MoSSe [Pm] was studied in DFT-LDA (remark: doubtful: it includes the strain energy of another functional's geometry), where its formation energy from the elements equals -0.76 eV atom⁻¹.